Calculated properties

MACE-MPA-0 (machine-learned potential) run on CoRhNi4Al8 (P2/m) finished: formation energy = -0.7 eV/atom
HSE06+D3(BJ) run on ZrTaSTe3 (P3m1) finished: formation energy = -0.9 eV/atom
r2SCAN meta-GGA run on Co3Ru6Mo (No. 156), (10-10) biaxial strain, ε = +1% finished: lattice constant c = 21.13 Å, density = 11.04 g/cm³, mean distance to the nearest neighbour = 2.580 Å, shortest distance from Ru to its first shell of neighbours = 2.574 Å, longest distance from Ru to its first shell of neighbours = 2.712 Å, strain normal to the (10-10) plane = -0.756 %
WC run on WRu2Pt (Amm2) finished: density of states within about 0.2 eV of the Fermi level = 0.774 states/eV per atom